Crystal  Symmetry  System  Method  Magnitude of the slip vector [Å]
Ge (germanium)  Fd$\bar{3}$m, No. 227  glide on (111) with slip vector 1/2[1$\bar{1}$0], shuffle-type slip, interplanar direction compressed by 3%, energy counted with the work against the fixed normal stress  r2SCAN meta-GGA  4.014
Sn (elemental tin)  I4$_{1}$/amd, No. 141  shear displacement by [10$\bar{1}$] across the (101) plane  r2SCAN meta-GGA  6.693
InAs (indium monoarsenide)  F$\bar{4}$3m, No. 216  glide on (111) with slip vector 1/6[11$\bar{2}$], glide-set slip  r2SCAN meta-GGA  2.494
NiSi (nickel monosilicide)  Pnma, No. 62  shear displacement by [001] across the (010) plane, glide-plane interlayer distance 1.67 Å, b the shortest and c the longest cell axis  r2SCAN meta-GGA  5.570